r2SCAN+rVV10 gives the ligand transfer F* + Sn(acac)2 → acac* + SnF(acac), which hands acac to a top Al atom (originally bonded to 5 F) on α-AlF$_{3}$(01$\bar{1}$2) at its fivefold-coordinated site (1.92 nm² cell) (remark: the saddle covers only a later part of the step; the saddle may be that of another motion) an O-Al separation at the saddle point (bond formed in the reaction) of 1.79 angstrom, a Sn-F separation at the saddle point (bond formed in the reaction) of 2.22 angstrom, a Sn-O distance at the transition state, a bond that the reaction breaks, shorter of two of 2.35 angstrom, a Sn-O interatomic distance at the saddle point, longer of two bonds the reaction breaks of 4.33 angstrom, a fluorine-aluminum distance in the transition-state geometry, for the bond that breaks of 1.71 angstrom and a lower limit of the imaginary vibrational frequency at the transition state of 41 1/cm.